formula & space group & functional & remark & result \\
\hline
AgCd2InS4 & I-42m, #121 & r2SCAN+rVV10 and r2SCAN & signs depend on the cell's orientation & piezo constant e14 -0.35 C/m2; piezo constant e36 -0.33 C/m2 \\
MgO8Ti4 & P1, #1 & r2SCAN+U and HSE06 & signs depend on the cell's orientation & piezo constant e21 -0.17 C/m2; piezo constant e22 -0.16 C/m2; piezo constant e23 0.07 C/m2; piezo constant e24 -0.62 C/m2; piezo constant e25 -0.23 C/m2; piezo constant e26 0.52 C/m2 \\
Br2H12Sr7 & P-6, #174 & r2SCAN & signs depend on the cell's orientation & piezo constant e11 0.10 C/m2; piezo constant e22 0.07 C/m2 \\
Zn(NH3)CO3 & Pna21, #33 & r2SCAN+rVV10 and r2SCAN & signs depend on the cell's orientation & piezo constant e15 -0.18 C/m2; piezo constant e24 0.06 C/m2; piezo constant e31 -0.28 C/m2; piezo constant e32 0.03 C/m2; piezo constant e33 -0.18 C/m2 \\
Ba2GaInS5 & Cmc21, #36 & r2SCAN+rVV10 and r2SCAN & signs depend on the cell's orientation & piezo constant e15 -0.12 C/m2; piezo constant e24 0.03 C/m2; piezo constant e31 -0.19 C/m2; piezo constant e32 0.43 C/m2; piezo constant e33 -0.22 C/m2 \\
BaYCuCoO5 & P4mm & r2SCAN+U and HSE06 & signs depend on the cell's orientation & piezo constant e15 0.15 C/m2; piezo constant e31 0.35 C/m2; piezo constant e33 2.01 C/m2 \\
Fe3(SO4)2(OH)5·2H2O & P1, #1 & r2SCAN+U+rVV10 and HSE06 & signs depend on the cell's orientation & piezo constant e21 0.06 C/m2; piezo constant e22 0.09 C/m2; piezo constant e23 0.21 C/m2; piezo constant e24 -0.07 C/m2; piezo constant e25 0.13 C/m2; piezo constant e26 0.02 C/m2 \\
wurtzite BeTe & P63mc & r2SCAN & signs depend on the cell's orientation & piezo constant e15 0.10 C/m2; piezo constant e31 0.13 C/m2; piezo constant e33 -0.37 C/m2 \\
potassium yttrium polyphosphate & P21, #4 & r2SCAN & signs depend on the cell's orientation & piezo constant e34 -0.10 C/m2; piezo constant e36 -0.07 C/m2 \\
GeMnNa2O4 & Pc, #7 & r2SCAN+U and HSE06 & signs depend on the cell's orientation & piezo constant e31 -0.02 C/m2; piezo constant e32 0.01 C/m2; piezo constant e33 0.01 C/m2; piezo constant e35 0.29 C/m2 \\
hexagonal WSi2 & P6222 & r2SCAN & signs depend on the cell's orientation & piezo constant e14 -0.77 C/m2 \\
Lu2V2O7 & P1 & r2SCAN+U and HSE06 & signs depend on the cell's orientation & piezo constant e31 0.41 C/m2; piezo constant e32 0.20 C/m2; piezo constant e33 -0.56 C/m2; piezo constant e34 0.25 C/m2; piezo constant e35 0.52 C/m2; piezo constant e36 -0.57 C/m2 \\
ordered Cd0.5Zn0.5S & Cm, #8 & r2SCAN & signs depend on the cell's orientation & piezo constant e11 0.28 C/m2; piezo constant e12 -0.08 C/m2; piezo constant e13 -0.16 C/m2; piezo constant e15 0.10 C/m2; piezo constant e24 -0.23 C/m2; piezo constant e26 -0.10 C/m2 \\
NSe2 & P1, #1 & r2SCAN+rVV10 and r2SCAN & signs depend on the cell's orientation & piezo constant e21 0.02 C/m2; piezo constant e22 0.09 C/m2; piezo constant e23 0.01 C/m2; piezo constant e24 0.00 C/m2; piezo constant e25 0.01 C/m2; piezo constant e26 0.01 C/m2 \\
Ag2CaSe4Si & I222, #23 & r2SCAN+rVV10 and r2SCAN & signs depend on the cell's orientation & piezo constant e14 0.59 C/m2; piezo constant e25 0.18 C/m2; piezo constant e36 0.59 C/m2 \\
Ba2InS5Y & Cmc21, #36 & r2SCAN+rVV10 and r2SCAN & signs depend on the cell's orientation & piezo constant e15 0.04 C/m2; piezo constant e24 0.19 C/m2; piezo constant e31 0.00 C/m2; piezo constant e32 0.29 C/m2; piezo constant e33 0.10 C/m2 \\
BaCaCdSb2 & Cmc21 & r2SCAN+rVV10 and r2SCAN & signs depend on the cell's orientation & piezo constant e15 0.08 C/m2; piezo constant e24 0.23 C/m2; piezo constant e31 0.06 C/m2; piezo constant e32 0.46 C/m2; piezo constant e33 -0.38 C/m2 \\
ordered Ga0.25Al0.75As & P-43m, #215 & r2SCAN & signs depend on the cell's orientation & piezo constant e14 -0.11 C/m2 \\
CuInSTe & Cc, #9 & r2SCAN+rVV10 and r2SCAN & signs depend on the cell's orientation & piezo constant e11 -0.15 C/m2; piezo constant e12 -0.03 C/m2; piezo constant e13 -0.06 C/m2; piezo constant e15 0.10 C/m2; piezo constant e24 -0.10 C/m2; piezo constant e26 0.01 C/m2 \\
Mg2O6TaV & R3, #146 & r2SCAN+U and HSE06 & signs depend on the cell's orientation & piezo constant e11 0.38 C/m2; piezo constant e14 0.17 C/m2; piezo constant e15 -0.40 C/m2; piezo constant e22 0.03 C/m2; piezo constant e31 -0.28 C/m2; piezo constant e33 0.71 C/m2 \\
AgO4VZn & I-4, #82 & r2SCAN & signs depend on the cell's orientation & piezo constant e14 -0.14 C/m2; piezo constant e15 0.02 C/m2; piezo constant e31 0.11 C/m2; piezo constant e36 -0.39 C/m2 \\
GeO6TeZn & P312, #149 & r2SCAN & signs depend on the cell's orientation & piezo constant e14 -0.07 C/m2; piezo constant e22 0.01 C/m2 \\
YAs3O9 & Cc & r2SCAN & signs depend on the cell's orientation & piezo constant e31 -0.01 C/m2; piezo constant e32 0.14 C/m2; piezo constant e33 -0.06 C/m2; piezo constant e35 -0.10 C/m2 \\
As4Ga2MgSn & I-42m, #121 & r2SCAN+rVV10 and r2SCAN & signs depend on the cell's orientation & piezo constant e14 -0.03 C/m2; piezo constant e36 -0.11 C/m2 \\